Task: estimate the AM05 result for RbMg4Sb3 (P4/mmm).
Answer: second-order elastic constant C13 8.30 GPa, second-order elastic constant C33 30.08 GPa, second-order elastic constant C44 5.42 GPa, Hill-averaged Poisson ratio 0.270, polycrystalline P-wave velocity 3.149 km/s and v_t (polycrystal) 1.768 km/s

Task: estimate the r2SCAN result for Al3W3Mo2 (Cmm2).
Answer: near-Fermi-level density of states (DOS, window half-width ≈ 0.2 eV) 0.424 states/eV per atom

Task: estimate the r2SCAN+D3(BJ) result for C3H5NSe2 (P-1) (on the lattice of C3H5NS2).
Answer: mean nearest-neighbour distance 1.237 Å and avg. 1NN shell distance (Se site) 1.883 Å

Q: What does r2SCAN give for ReMoTiS6 (P3m1)?
A: The magnetization M is 0.08 μB per atom.

Task: estimate the PBEsol result for PtNiFe2Ge8 (Immm) (on the lattice of Fe2CoNiGe8).
Answer: computed energy band gap 0.00 eV

Task: estimate the r2SCAN result for ZrHfBa2F12 (C222) (+1.5% biaxial strain in the (100) plane, other dimensions held) (remark: doubtful).
Answer: m_h* (harmonic average over directions) 1.891 mₑ

Q: What does HSE06 give for Ti2Ir3CuSi4 (P-4m2) (on the lattice of Zr2Ir3CuSi4)?
A: The computed energy band gap is 0.00 eV.

Task: estimate the r2SCAN+D3(BJ) result for Li4H16As3PC4O12 (P1).
Answer: a 4.599 Å, unit-cell edge length b 9.423 Å, lattice parameter c 9.460 Å, mass density 2.200 g/cm³, mean nearest-neighbour distance 1.309 Å and minimum first-shell distance around Li 1.881 Å

Task: estimate the HSE06 result for Nb2SnSrO6 (R3m) (at 4 GPa).
Answer: near-Fermi-level density of states (DOS, window half-width ≈ 0.2 eV) 0.076 states/eV per atom

Q: What does mTASK give for BiInCs2I6 (R3) (+2.25% shear strain between [1-100] and [0001]) (remark: doubtful: the cells may differ in a second way, such as a distortion that only some of them made, so their differences needn't come from the stated change)?
A: The computed energy band gap is 0.97 eV.

Task: estimate the PBEsol result for NiRh4Sr2P3 (P-4m2) (+2% biaxial strain in the (100) plane).
Answer: lattice parameter c 9.828 Å, mass density 7.377 g/cm³, mean nearest-neighbour distance 2.518 Å, minimum first-shell distance around Rh 2.347 Å, distance from Rh to its farthest first-shell neighbor 2.494 Å and out-of-plane strain normal to (100) -2.308 %

Task: estimate the HSE06 result for B2SbAs (P-4m2).
Answer: K_0 126 GPa

Q: What does rMS-RPBEl give for Bi4Au4Ba (I4/m) (remark: doubtful: it includes the strain energy of another functional's geometry)?
A: The formation energy is -0.26 eV atom⁻¹.

Task: estimate the HSE06 result for MnTe2 (Fd-3m).
Answer: magnetization M 1.09 μB per atom

Q: What does SevenNet-l3i5 (machine-learned potential) give for HgZnSSe (Cm)?
A: The formation energy is -0.43 eV atom⁻¹.

Task: estimate the r2SCAN result for Ga2Ba3O6 (R-3c).
Answer: electron effective mass m* 0.47 mₑ